First-principles data

Crystal & Case & Functional & Remark & Largest free energy barrier at 25 °C measured from the reactants or any preceding minimum [kJ mol⁻¹] & log10(k$_{Eyring}$/s⁻¹) per bond at 25 °C with 1 mol/L etchant \\
\hline
Ge–Ge bond scission by OH⁻ in water for the germanium model cluster GeH(GeH$_3$)(OH)–GeH$_3$ & 3 extra explicit H2O, [etchant] = 1 M, associative pathway & ωB97M-V/C-PCM//B3LYP-D4 & this method missed its lab check; ωB97M-V's barriers for Ge and SiGe are far above those from measured etch rates & 70.1 & 0.5 \\